Formula & System & Method & Remark & Shortest Cu-Al distance from the solute [Å] & Shortest Cu-Sc distance from the solute [Å] & Bader charge of the Cu solute [e] & Voronoi volume of the Cu solute [Å³] \\
\hline
atom of copper replacing aluminum at the coincidence interface joining the (111) face of Al$_{3}$Sc to the (0001) face of ruthenium & most stable site, 1 solute atom per 0.87 nm² of interface area, commensurate at 3:13 surface cells, rotation 16.1°, ε(Ru) = 2.7% and 2.7% & r²SCAN & an idealized interface, with no sites tried inside the Ru & 2.78 & 2.85 & -0.94 & 16.6 \\